PET-OMAD-S (machine-learned potential) gives CsMgRhCl6 (space group P312) a polycrystalline shear modulus in the Voigt-Reuss-Hill approximation of 9.29 GPa, a polycrystalline Young's modulus (Hill) of 24.17 GPa, a C11 of 39.30 GPa, a C12 of 15.30 GPa, a C13 of 12.38 GPa and a C33 of 27.45 GPa.
PBEsol predicts that Zn4TeSe3 (space group Cm) has a bulk modulus B0 of 28 GPa.
PET-OMat-S (machine-learned potential) predicts that Ga₃Co₂Mn (space group P4/mmm, #123) ((110) in-plane biaxial strain of -3.6%) (remark: without LO-TO splitting) has a highest optical phonon frequency at Γ of 277 1/cm.
PBEsol predicts that SnCd₂GeN₄ (space group I-4, #82) has a mean atomic volume of 14.2 Å³/atom.
HSE06+D3(BJ) predicts that aluminum monoselenide (space group C2/m, #12) has a calculated min. direct gap of 2.858 eV.
TASK predicts that AgLi₄Br₅ (space group R3m, #160) has a reciprocal of the direction-averaged inverse hole effective mass of 1.619 m_0.
PET-OMat-S+D3(BJ) (machine-learned potential) gives Al₂In₂P₃Sb (space group Pmm2, #25) a Debye temperature (elastic) of 304.4 K.
DD-RSH-CAM gives Ag₃SO₄F (space group P-43m, #215) ([110] axis strained uniaxially by -1%) a calculated Eg of 4.79 eV.
PBEsol predicts that Ga2Al3P3As2 (space group R3m) (+1% biaxial strain in the (0001) plane) (remark: doubtful) has a direction-averaged optical dielectric constant of 10.04 and a directionally averaged long-wavelength refractive index of 3.168.
TM predicts that Ru₂HfP₂ (space group I4/mmm, #139) has a mean atomic volume of 14.3 Å³/atom.
r2SCAN+D3(BJ)-ATM predicts that ordered Nb₂Te₀.₇₅Se₀.₂₅ (space group I4mm, #107) has a mean atomic volume of 21.2 Å³/atom.
r2SCAN+D3(BJ) gives BiAuLiCs (space group Ama2, #40) a calculated min. direct gap of 0.466 eV.
PBEsol gives MnGa (space group Cmcm) (+2.4% shear strain between [100] and [010]) a calculated Eg of 0.00 eV.
PBEsol gives CdZnGe₂Bi₄ (space group I-4, #82) ((001) in-plane biaxial strain of -3%) a mean atomic volume of 31.9 Å³/atom.
r²SCAN predicts that InLuC₃N₆ (space group R3, #146) has a CBM effective mass of 0.70 m_0.
HSE06 predicts that SnCdAuCuTe₄ (space group I-4, #82) has a calculated min. direct gap of 0.349 eV and a reciprocal of the direction-averaged inverse hole effective mass of 0.094 m_0.
r²SCAN gives Sn₂BaO₃ (space group C2/c, #15) (under +2.25% shear between [001] and [010]) (remark: without LO-TO splitting) a highest optical phonon frequency at Γ of 636 1/cm.
HISS predicts that calcium hexafluoroplumbate (space group Fm-3m, #225) (P = 4 GPa) has a calculated min. direct gap of 7.510 eV.
B1WC gives beryllium peroxide (space group Pa-3, #205) a calculated Eg of 6.10 eV.
PBEsol gives Al₂In₃AsSb₄ (space group R3m, #160) (P = 3 GPa) a mean atomic volume of 29.4 Å³/atom.
HSE06 predicts that Ni₅SiAs (space group P4/mmm, #123) ([001] axis strained uniaxially by +1%) has a calculated Eg of 0.00 eV.
r2SCAN+SOC gives Nb₆CN₅ (space group Amm2, #38) a mean atomic volume of 11.6 Å³/atom.
PBEsol gives LuAsS₂ (space group Cm, #8) a mean atomic volume of 24.8 Å³/atom.
B3LYP gives AlTe (space group R3m) (at 6 GPa) a calculated Eg of 1.49 eV.